amorphous SiO2 with 4.1 OH per nm², reaction [C8H11O2Si]* + Ru(tmm)(CO)3 → [C8H11O2Si]Ru(tmm)(CO)2* + CO (Ru(tmm)(CO)3 = tricarbonyl(trimethylenemethane)ruthenium) at a full inhibitor layer of trimethoxy(phenyl)silane (bound by SiPh(OMe)3 + H* → SiC8H11O2* + CH4O; 2.1 per nm²), less one molecule per cell,, 1.45 nm² cell, gas at 10 Pa; transition-state theory on ωB97M-V//r²SCAN+rVV10 (remark: not checked against measurements; an unconfirmed saddle; one patch of a glass that a learned potential made; the reference layer relaxed to a lower form; the slab has a lower form; with estimated vibrations); log10 of the first-order rate constant for reaction of the adsorbed species, in s⁻¹, at 250 °C: -9.8
amorphous Si3N4 with 4.3 NH2 and 4.3 NH per nm², reaction N-[C4H8O]* + HfCp2Me2 → N-Hf(C5H5)2Me* + [C4H8O]Me* (HfCp2Me2 = bis(cyclopentadienyl)dimethylhafnium) at a full inhibitor layer of butanal (bound by butanal → C4H8O*; 0.9 per nm²), 1.16 nm² cell, gas at 10 Pa; transition-state theory on optB88-vdW//r²SCAN+rVV10 (remark: not checked against measurements; a structure isn't fully relaxed; from a constrained structure, not a true saddle; its edge-sharing tetrahedra may be unusually reactive; one patch of a glass that a learned potential made; the slab has a lower form; with estimated vibrations); log10 of the first-order rate constant for reaction of the adsorbed species, in s⁻¹, at 250 °C: -32.0
a-HfO2 with a surface OH coverage of 6.7 per nm², reaction O-H* + HfCl4 → O-HfCl3* + HCl at a full inhibitor layer of benzenethiol (bound by PhSH + OH* → C6H5S* + H2O; 4.2 per nm²), 1.19 nm² cell, gas at 10 Pa; transition-state theory on rev-vdW-DF2//r²SCAN+rVV10 (remark: not checked against measurements; from a constrained structure, not a true saddle; one patch of a glass that a learned potential made; other bonds change too; with estimated vibrations); log10 of the first-order rate constant for reaction of the adsorbed species, in s⁻¹, at 250 °C: -3.5
a-Al2O3 with a surface OH coverage of 7.2 per nm², reaction Ta(NMe2)5 → Ta(NMe2)4* + NMe2* (Ta(NMe2)5 = pentakis(dimethylamido)tantalum), 1.11 nm² cell, gas at 10 Pa; transition-state theory on HSE06-D3(BJ)//r²SCAN+rVV10 (remark: r2SCAN+rVV10 missed its lab check on sticking probabilities; a higher saddle may lie on the way; a lower path may exist; crowded by its periodic images; includes a rearrangement of the surface; one patch of a glass that a learned potential made; other bonds change too; the slab has a lower form; with estimated vibrations); log10 of the first-order rate constant for reaction of the adsorbed species, in s⁻¹, at 250 °C: -14.0